{"compound": "MgO₆Sn₅", "space_group": "P4mm, No. 99", "method": "MACE-MPA-0+D3(BJ) (machine-learned potential)", "remark": "without LO-TO splitting", "top zone-centre optical mode [1/cm]": 621}
{"compound": "AlLa₂Si₂", "space_group": "Immm, No. 71", "method": "HSE06", "remark": "without LO-TO splitting", "top zone-centre optical mode [1/cm]": 329}
{"compound": "B1 PSc", "method": "PBEsol", "remark": "without LO-TO splitting", "top zone-centre optical mode [1/cm]": 323}
{"compound": "Mn₂NbO₈V", "space_group": "P2/m, No. 10", "method": "MACE-MPA-0 (machine-learned potential)", "remark": "without LO-TO splitting", "top zone-centre optical mode [1/cm]": 699}
{"compound": "CdCu8", "space_group": "I4/mmm", "method": "SevenNet-l3i5 (machine-learned potential)", "remark": "without LO-TO splitting", "top zone-centre optical mode [1/cm]": 226}
{"compound": "Al₂CoNi", "space_group": "P4/mmm, No. 123", "method": "r²SCAN", "remark": "without LO-TO splitting", "top zone-centre optical mode [1/cm]": 395}
{"compound": "AuGeLiZn₂", "space_group": "I4mm, No. 107", "method": "PBEsol", "remark": "without LO-TO splitting", "top zone-centre optical mode [1/cm]": 247}
{"compound": "Co₂NiRuSi₂", "space_group": "P3m1, No. 156", "method": "PBEsol", "remark": "without LO-TO splitting", "top zone-centre optical mode [1/cm]": 379}
{"compound": "InPaRu₂", "space_group": "Fm3̄m, No. 225", "system": "-0.8% biaxial strain in the (001) plane", "method": "PBEsol", "remark": "without LO-TO splitting", "top zone-centre optical mode [1/cm]": 165}
{"compound": "InB2NSb2", "space_group": "P3m1", "method": "HSE06", "remark": "without LO-TO splitting", "top zone-centre optical mode [1/cm]": 869}
{"compound": "Ca₃Hf₂Se₇", "space_group": "I4/mmm, No. 139", "method": "PET-OMat-S (machine-learned potential)", "remark": "without LO-TO splitting", "top zone-centre optical mode [1/cm]": 250}
{"compound": "CInN₂Ti₄", "space_group": "P6̄m2, No. 187", "method": "GFN1-xTB (tight binding)", "remark": "without LO-TO splitting", "top zone-centre optical mode [1/cm]": 576}
{"compound": "LaSeTeTl", "space_group": "R3m, No. 160", "method": "PBEsol", "remark": "without LO-TO splitting", "top zone-centre optical mode [1/cm]": 146}
{"compound": "Mn2CrSi", "space_group": "I4/mmm", "method": "LDA", "remark": "doubtful; without LO-TO splitting", "top zone-centre optical mode [1/cm]": 399}
{"compound": "Cu₂Mn₃Zn₃", "space_group": "Immm, No. 71", "method": "SevenNet-l3i5 (machine-learned potential)", "remark": "without LO-TO splitting", "top zone-centre optical mode [1/cm]": 265}
{"compound": "CsNa₂P", "space_group": "R3̄m, No. 166", "method": "PET-OMat-S (machine-learned potential)", "remark": "without LO-TO splitting", "top zone-centre optical mode [1/cm]": 211}
{"compound": "BCIr₂", "space_group": "P6̄m2, No. 187", "method": "SevenNet-l3i5 (machine-learned potential)", "remark": "without LO-TO splitting", "top zone-centre optical mode [1/cm]": 621}
{"compound": "C₄H₁₁NO₂Te", "space_group": "Pmn2₁, No. 31", "system": "at 3 GPa", "method": "r2SCAN+D3(BJ)", "remark": "without LO-TO splitting", "top zone-centre optical mode [1/cm]": 3397}
{"compound": "BrCl₅Cs₂Sn", "space_group": "I4mm, No. 107", "method": "PET-MAD-S 1.6 (machine-learned potential)", "remark": "without LO-TO splitting", "top zone-centre optical mode [1/cm]": 292}
{"compound": "CdGeO₃", "space_group": "R3̄c, No. 167", "system": "at 10 GPa", "method": "PBEsol", "remark": "without LO-TO splitting", "top zone-centre optical mode [1/cm]": 784}
{"compound": "AlC₆Si₅Ta₁₂", "space_group": "P6̄2m, No. 189", "method": "PET-OMAD-S (machine-learned potential)", "remark": "without LO-TO splitting", "top zone-centre optical mode [1/cm]": 671}
{"compound": "Sc4ZrFe5", "space_group": "P4/mmm", "method": "PBEsol", "remark": "without LO-TO splitting", "top zone-centre optical mode [1/cm]": 274}
{"compound": "GaO₃Y", "space_group": "Imma, No. 74", "method": "PBEsol", "remark": "without LO-TO splitting", "top zone-centre optical mode [1/cm]": 700}
{"compound": "La4AsSe3", "space_group": "R-3m", "method": "PET-OMat-S (machine-learned potential)", "remark": "without LO-TO splitting", "top zone-centre optical mode [1/cm]": 174}
{"compound": "HgSe₃Sn₂", "space_group": "I4/mmm, No. 139", "method": "PET-OMat-S (machine-learned potential)", "remark": "without LO-TO splitting", "top zone-centre optical mode [1/cm]": 109}
{"compound": "Zn2BiSbO6", "space_group": "R-3", "method": "PET-OMat-S (machine-learned potential)", "remark": "without LO-TO splitting", "top zone-centre optical mode [1/cm]": 619}
{"compound": "Mn₇Pb", "space_group": "Fm3̄m, No. 225", "method": "PET-OMat-S (machine-learned potential)", "remark": "without LO-TO splitting", "top zone-centre optical mode [1/cm]": 291}
{"compound": "K2Ca2SbBi", "space_group": "P4mm", "method": "LDA", "remark": "without LO-TO splitting", "top zone-centre optical mode [1/cm]": 206}
{"compound": "Ag₈Fe", "space_group": "I4/mmm, No. 139", "method": "SevenNet-0 (machine-learned potential)", "remark": "without LO-TO splitting", "top zone-centre optical mode [1/cm]": 146}
{"compound": "C6H14N4O4Te2", "space_group": "P-1", "system": "at 2 GPa", "method": "rVV10", "remark": "without LO-TO splitting", "top zone-centre optical mode [1/cm]": 3397}
{"compound": "FeNb₂O₆", "space_group": "P4₂/mnm, No. 136", "method": "PBEsol", "remark": "without LO-TO splitting", "top zone-centre optical mode [1/cm]": 786}
{"compound": "Ag₂SeSrTe", "space_group": "P3m1, No. 156", "method": "PET-OMAD-S (machine-learned potential)", "remark": "without LO-TO splitting", "top zone-centre optical mode [1/cm]": 149}